DFT results

| Compound | Case | Functional | Remark | Result |
|---|---|---|---|---|
| Si-I | substitutional N atom, q = +1 | r²SCAN | such values missed their lab check; one k-point can split like atoms by about 0.3 eV; the frozen core may make Si's shifts 10 to 20% too large | initial-state Si 2p BE shift vs. the perfect crystal (avg. of 4 atoms, 2.0 Å from defect center) 1.47 eV; initial-state Si 2p BE shift vs. the perfect crystal (avg. of 11 atoms, 3.7 Å from defect center) 0.38 eV |
| the gas-phase reaction CH3NC(CH3)NCO → CH3C(N)NCO + CH3 | - | r2SCAN-D4//PBE0-D3(BJ) | not checked against measurements | enthalpy change for the reaction at 298 K 305.1 kJ/mol |
| gaseous OsF2⁺ | sextet, cation of: osmium difluoride | ωB97X-D3(BJ) | - | Hirshfeld charge of the osmium atom 1.26 e; charge on each fluorine atom by Hirshfeld partitioning -0.13 e; Hirshfeld atomic spin population of osmium 4.40; unpaired spin population on each fluorine from Hirshfeld analysis 0.30 |
| amorphous In-Zn oxide (In:Zn = 1:2) | Zn atom (with a share of the trapped electrons; neighbours O at 1.93, 1.98 and 2.01 Å; nearest metal In at 2.77 Å; 2.1 Å from the defect) at an O vacancy (charge 0; the missing O was bonded to 3 In and 1 Zn; nearest metals In at 1.2 Å, Zn at 2.1 Å, In at 2.3 Å, In at 3.1 Å and In at 3.2 Å) | r²SCAN | such values missed their lab check; a learned potential made the glass; the structure isn't a minimum in HSE06 | QCC C_Q for Zn-67 18.4 MHz; EFG asymmetry parameter η 0.19 |
| AlN(0001) slab in which three of every four top aluminum atoms carry NH2 and the fourth carries NH3 | reaction N-H* + HfCpCl3 → N-Hf(C5H5)Cl2* + HCl (HfCpCl3 = trichloro(cyclopentadienyl)hafnium), supercell area of 1.00 nm² | HSE06-D3(BJ)//r2SCAN+rVV10 | r2SCAN+rVV10 missed its lab check on barriers; the polar slab has an unscreened field | activation energy from the adsorbed state 0.93 eV; ΔETS (vs. separated reactants) 0.19 eV |
| the reaction Ta(NH)F2* → Ta(NH)F* + F* on N-terminated ε-TaN(10-11) | - | r2SCAN+rVV10//rev-vdW-DF2 | this method puts whole depositions too far uphill | ΔE_rxn (species adsorbed separately) -0.17 eV |
| the gas-phase ligand exchange Pt(CH3)2(cod) + AlH3 → PtH(CH3)(cod) + AlH2(CH3) | cod: 1,5-cyclooctadiene | PBE0-D3(BJ) on a saddle from the learned potential OrbMol-v2 | not checked against measurements; DFT didn't confirm this saddle | electronic energy of the transition structure in step 2 of the 2-step singlet mechanism referenced to the isolated reactants -93.3 kJ/mol |
| CO2 on OH-terminated 4H-SiC(0001), all top-layer Si dangling bonds capped by OH | not dissociated, surface concentration 1.02E14 cm-2 | rev-vdW-DF2//r2SCAN+rVV10 | not checked against measurements; an idealized termination | adsorption energy E_ads (negative = exothermic) -0.18 eV |
| amorphous oxide with a metal composition of In:Ga:Zn = 1:1:2 | O atom (neighbours Zn at 1.97 Å (which has 4 O), Zn at 2.00 Å (4 O), Zn at 2.01 Å (4 O), Zn at 2.03 Å (4 O)), pristine, quenched model 3 | r2SCAN ΔSCF | not checked against measurements; a learned potential made the glass | oxygen 1s core-level binding energy minus its mean value in the film without defects -0.26 eV |
| NO adsorbed on hydroxylated monoclinic HfO2(-111), with 2.3 terminal OH and 2.3 bridging OH per nm² | coverage 0.76 per nm², intact | r2SCAN+rVV10 | - | d_min(N_ads-Hf_surf) 2.50 Å; maximum change in N–O bond length upon adsorption -0.004 Å |
| amorphous In-Ga-Zn oxide (In:Ga:Zn = 4:1:1) | O atom (bonded to 2 In, 1 Ga and 1 Zn; to 3 In and 1 Zn without the defect; 1.82 Å from the defect) at an O vacancy (charge +2; the missing O was bonded to 3 In and 1 Ga; nearest metals Ga at 2.1 Å, In at 2.5 Å, In at 2.5 Å, In at 2.6 Å and Zn at 2.8 Å) | HSE06 on r2SCAN geometries | such values missed their lab check; a learned potential made the glass | ¹⁷O quadrupole coupling constant (C_Q) -2.08 MHz |
| the gas-phase reaction Be(OEt)2 → Be(OH)(OEt) + C2H4 | - | transition-state theory on ωB97M(2)//PBE0-D3(BJ) | not checked against measurements | lg(k∞/s⁻¹) at T = 200 °C -16.5; lg(k∞/s⁻¹) at T = 300 °C -11.2; lg(k∞/s⁻¹) at T = 400 °C -7.4 |